Computed values

adsorbate-free Ge(100) with buckled Ge-Ge dimers in a p(2×2) arrangement, surface Ge atom (bonded to 3 Ge, and to N of the adsorbate; 0.4 Å below the adsorbate-free surface's top heavy atom) beside intact adsorbed SiMe3(NHSiMe3), θ = 0.78 nm⁻² | r²SCAN+rVV10 | shortest Ge–Ge bond length: 2.51 Å | longest Ge–Ge bond length: 2.59 Å | Ge–N bond length to the adsorbate: 2.22 Å
amino-functionalized (001) facet of monoclinic-phase HfO2, carrying 3.8 NH2 bridges and 3.8 OH bridges per nm², C atom (bonded to 3 F and C; one of 2 alike) of intact adsorbed hexafluoroacetylacetone (enol), θ = 0.95 nm⁻² | r²SCAN on r²SCAN+rVV10 geometries (remark: the surface is metastable, as it has a lower form; at best metastable, as a reacted form is lower; a bond of the surface opens) | net Bader charge of the carbon atom in the ground state: 1.83 e | QTAIM charge of C in the presence of the core hole, including the hole's charge: 0.91 e | Bader electron gain ΔN of the adsorbate in response to core ionization (overestimates the transferred charge): 0.20
gaseous ReI5, name: rhenium pentaiodide | binary-encounter-Bethe (BEB) theory on G0W0 levels//ωB97X-D3(BJ) (remark: not checked against measurements) | peak electron-impact TICS: 34.9 Å² | electron energy at which the ionization cross section peaks: 52 eV
BAs (F-43m) at a substitutional Ge doping level of 5.7×10²⁰ cm⁻³ (As-site dopant fraction x = 1.56%), periodically repeated neutral dopants, lattice constants fixed at the undoped r2SCAN values, no SOC | r2SCAN meta-GGA (remark: the same calculation in HSE06 missed its lab check) | computed Eg(charged) − Eg(neutral) for the undoped host with as many holes in jellium: 0.009 eV | hole optical mass in the jellium-doped pure host at equal carrier density: 0.327 m₀ | bare plasma energy of the undoped host with the same number of holes in jellium: 1.55 eV
supported Co_6 cluster on bare hex-La2O3(0001), without surface reaction | r²SCAN+rVV10 (remark: this method missed its lab check) | energy change on going from the flat-lying to the heaped or upright form: -0.43 eV
β-Si3N4(0001) functionalized with NH2 at 6.0/nm² and NH at 6.0/nm², band of the Si-N stretch of NH2 bonded to Si (3 modes per cell) at the reacting site before the step N-H* + SiPh(OMe)3 → N-SiPh(OMe)2* + MeOH, A_cell = 1.5 nm² | rev-vdW-DF2 | average bond length for the stretching mode: 1.741 Å
decomposition of MoF5* to MoF4* + F* over silicon-terminated Mo3Si(110) with preadsorbed iodine (5.2 atoms/nm²), lateral cell area: 1.35 nm² | rev-vdW-DF2 | dTS(Mo-F), breaking bond: 3.15 Å | magnitude of the imaginary frequency at the transition state in the rigid-slab approximation: 75 1/cm | Bader charge on the adsorbate in the transition state (net): -2.34 e | ZPE correction to the forward barrier: -0.02 eV
In-Ga-Zn oxide (amorphous, 3:2:1 metal atomic ratio), O atom (bonded to 2 In and 1 Zn; to 2 In, 1 Ga and 1 Zn without the defect; 3.72 Å from the defect) at an O vacancy (charge +2; the missing O was bonded to 2 In, 1 Ga and 1 Zn; nearest metals Ga at 2.0 Å, In at 2.1 Å, Zn at 2.2 Å, In at 2.2 Å and In at 3.4 Å) | r2SCAN meta-GGA (remark: not checked against measurements; a learned potential made the glass; without the cell's charged background, about 0.2 eV higher per unit of positive charge; with the core hole its sign may differ) | initial-state O 1s core-level binding energy shift relative to the O average in the defect-free film: -0.57 eV | ΔEB(O 1s, initial state) with respect to the same site in the defect-free cell: -0.33 eV